Simulation summary

DFT (PBEsol) predicts that KAsHf2O6 in Amm2 has a formation energy of -2.68 eV per atom.
rev-vdW-DF2 gives ordered Hf0.2Ti0.8N in No. 139 (remark: doubtful: it includes the strain energy of another functional's geometry) a formation energy of -1.99 eV per atom.
vdW-DF gives CaSc2CSn in No. 123 (remark: doubtful: it includes the strain energy of another functional's geometry) a formation energy of -0.68 eV per atom.
PET-OMat-S (machine-learned potential) gives FeCoB2 in No. 38 a formation energy of -0.36 eV per atom.
RPA@r2SCAN gives YAl2BN4 in No. 10 a formation energy of -0.62 eV per atom.
TM gives AuSnBi in No. 215 (remark: doubtful: it includes the strain energy of another functional's geometry) a formation energy of -0.05 eV per atom.
DFT (PBEsol) gives LaRh2P in No. 65 a formation energy of -1.05 eV per atom.
DFT (LDA) predicts that Ag2CuRu2 in No. 139 (remark: doubtful: it includes the strain energy of another functional's geometry) has a formation energy of 0.26 eV per atom.
PET-OMat-S+D3(BJ) (machine-learned potential) predicts that TeAsBr in C2/m has a formation energy of -0.34 eV per atom.
hybrid DFT (HSE06) predicts that ordered In0.5Ga0.5Te0.5S2.5 in No. 1 (remark: doubtful: it includes the strain energy of another functional's geometry) has a formation energy of -0.35 eV per atom.
DFT (PBEsol) predicts that Ca2Ru2Zn in No. 71 has a formation energy of -0.02 eV per atom.
hybrid DFT (HSE06) gives Fe4Ni5 in I4/mmm (remark: doubtful: it relaxed to a cell whose proportions differ from the given one's by over 8%) a formation energy of -0.20 eV per atom.
hybrid DFT (HSE06) predicts that BaAgCuSb2 in No. 129 has a formation energy of -0.60 eV per atom.
DFT (PBEsol) predicts that Ag2Co5Cu in No. 65 has a formation energy of 0.36 eV per atom.
MS2 predicts that Y3PdCd2 in No. 123 (remark: doubtful: it includes the strain energy of another functional's geometry) has a formation energy of -0.54 eV per atom.
hybrid DFT (HSE06) predicts that Zr2CdAl in P4/mmm has a formation energy of -0.35 eV per atom.